Within HSE, tetragonal CuAuAg₂ (space group P4/mmm, tetragonal) (remark: doubtful: it includes the strain energy of another functional's geometry) is found to have a formation enthalpy of 0.02 eV/atom.

Within SevenNet-0 (machine-learned potential), tetragonal CuAuCa₄ (space group I422, tetragonal) ((001) plane strained biaxially by -1%) is found to have a ΔE vs. the undeformed cell of 1.126 meV per atom and a mean in-plane normal stress in the tension-positive convention of -0.628 GPa.

orthorhombic Al₄NP₂As (space group Pmm2, orthorhombic) (-1% strain applied along the [001] axis) was studied in GFN1-xTB (tight binding), where its cell volume per atom equals 18.8 Å^3/atom.

monoclinic NbTaO₂Br₄I₂ (space group Cm, monoclinic) was studied in r²SCAN+D3(BJ), where its calculated Eg equals 1.17 eV.